crystal & case & functional & remark & ⁷¹Ga C_Q [MHz] & asymmetry parameter η of the electric field gradient tensor \\
\hline
low-density a-InGaZnO4 model with ρ = 5.24 g·cm⁻³ & Ga atom (bonded to 4 O; 3.90 Å from the defect) at an O vacancy holding one H (charge -1; as H on metal; the missing O was bonded to 1 In and 2 Zn; nearest metals In at 1.7 Å, Zn at 1.8 Å, Zn at 1.9 Å, Zn at 2.5 Å and Zn at 3.2 Å) & r2SCAN & such values missed their lab check; a learned potential made the glass; metals trap two of the electrons, and in HSE06 such forms are almost never as stable as charge +1; the sign means little, as η is near 1 & 15.2 & 0.92 \\